Calculated properties

| Formula | Case | Method | Remark | Result |
|---|---|---|---|---|
| a-GaZnO (Ga:Zn = 1:2) | Zn atom (bonded to 4 O; 3.57 Å from the defect) at an O vacancy holding one H (charge +1; as H on metal; the missing O was bonded to 3 Ga; nearest metals Ga at 1.8 Å, Ga at 1.9 Å, Ga at 2.5 Å, Zn at 3.4 Å and Zn at 3.6 Å) | LAK on r2SCAN geometries | such values missed their lab check; a learned potential made the glass; includes a lasting rearrangement of the glass | ⁶⁷Zn quadrupolar coupling constant C_Q 26.5 MHz |
| amorphous In-Ga-Zn-O (In:Ga:Zn = 1:1:4) | Zn atom (bonded to 3 O and 1 H; to 4 O without the defect; 1.67 Å from the defect) at an O vacancy holding two H (charge 0; as two H on metals; the missing O was bonded to 2 In and 2 Zn; nearest metals In at 2.0 Å, Zn at 2.1 Å, Zn at 2.2 Å, In at 2.9 Å and Ga at 3.1 Å) | r²SCAN | such values missed their lab check; a learned potential made the glass | ⁶⁷Zn quadrupolar coupling constant C_Q 28.5 MHz; electric field gradient asymmetry parameter 0.58 |